When the (112̄0) surface plane of CdHgSSe (R3m, no. 160) (4.2 Å thick) is calculated with PBE, the electron affinity is 4.1 eV.
We ran HSE06@PBE on the (110) surface plane of zircon (ZrSiO₄) (9.3 Å thick) and found that its calculated band gap is 6.5 eV. As measured, bulk ZrSiO4 (body-centred tetragonal, I41/amd) has a band gap of 6.5 eV (approximate).